DFT results

| Compound | Symmetry | System | Method | Remark | Result |
|---|---|---|---|---|---|
| Mo₃Ta₄ | #160 | - | HSE | - | density of states within about 0.4 eV of the Fermi level 0.721 states/eV per atom |
| PdNbTe₂ | #14 | nanosheet, layer count 1 | rVV10 | - | cleavage energy 0.49 J/m² |
| Cu3AsS4 | P-43m | neutral Cl interstitial, 32-atom cell | vdW-DF2 | - | density of states within about 0.4 eV of the Fermi level 0.324 states/eV per atom |
| InCu₂Sb | #26 | - | LDA | - | theoretical band gap 0.00 eV |
| Ni3In2 | P63/mmc | (10-10) surface, 9.0 Å film | r²SCAN | - | mean distance to the nearest neighbour 2.478 Å; distance between the film's outermost nuclei 7.682 Å; shortest distance between two atoms 2.375 Å |
| ZnRh | - | (110)-oriented film, thickness ~10 Å, Ni replacing the outermost Rh atoms | GGA-PBEsol | - | density of states within about 0.2 eV of the Fermi level 0.559 states/eV per atom |
| AlCo₃Y₂Ge₄ | #115 | indium on the aluminum site (In_{Al}), 1/4 substitution | optB88-vdW | - | density of states within about 0.4 eV of the Fermi level 0.677 states/eV per atom; spin polarisation near the Fermi level -10.89 %; largest spin moment on one atom 0.422 μB |
| NiPt₄Fe₄Mn | #99 | - | r²SCAN | not the ground state | lattice constant a 2.734 Å; lattice constant c 18.19 Å |